Calculated properties

formula, system, functional, remark, core-level In 3d binding-energy shift (relative to its element's mean in the defect-free film) [eV]
non-crystalline In₂O₃, "In atom (neighbours O at 2.09, 2.19, 2.21, 2.22 and 2.29 Å; H at 1.87 Å; nearest metal In at 3.02 Å; 1.87 Å from the defect) at an O vacancy with one H 2.6 Å away (charge -1; as H on metal; the missing O was bonded to 4 In; the metals nearest to the vacant site are In at 1.8 Å, In at 2.1 Å, In at 2.3 Å, In at 3.0 Å and In at 3.9 Å)", LAK ΔSCF on r2SCAN geometries, "not checked against measurements; a learned potential made the glass; it may ionize in a larger cell; metals trap two of the electrons, and in HSE06 such forms are almost never as stable as charge +1; without the cell's charged background, about 0.2 eV higher per unit of positive charge", -0.27
amorphous In-Ga oxide (In:Ga = 2:1), "In atom (with a share of the trapped electrons; neighbours O at 2.08, 2.11, 2.50 and 2.56 Å; nearest metal In at 2.97 Å; 1.64 Å from the defect) at an O vacancy (charge 0; the missing O was bonded to 4 In; nearest metals In at 1.6 Å, In at 2.2 Å, In at 2.2 Å, In at 2.6 Å and In at 3.6 Å)", LAK ΔSCF on r2SCAN geometries, not checked against measurements; a learned potential made the glass, -0.25